DFT results

| Compound | Space group | System | Functional | Decohesion energy for complete rigid separation [J/m²] |
|---|---|---|---|---|
| Ir | Fm-3m | decohesion at a (111) layer of hafnium atoms substituting for iridium, Hf areal density 3.91 nm⁻², i.e. 1 per 4 in-plane primitive cells, uncharged cell, interlayer spacing 2.22 Å at the cut | r²SCAN | 5.229 |